When neutral Ga on the Ni site ($\mathrm{Ga_{Ni}}$) (site 2 of 2) in monoclinic Ni$_{2}$GaS$_{3}$ [#9] (vs. pure elements, 36 atoms/cell) is calculated with HSE06 (remark: doubtful: it includes the strain energy of another functional's geometry), the formation energy is -1.37 eV.